Simulation summary

formula & space group & theory & shortest Co–Zn distance [angstrom] & shortest Fe–Ge distance [angstrom] & shortest Fe–Zn distance [angstrom] \\
\hline
tetragonal Co1 Fe1 Ge1 Zn1 & I-4m2, no. 119 & DFT-r2SCAN & 2.51 & 2.51 & 2.51 \\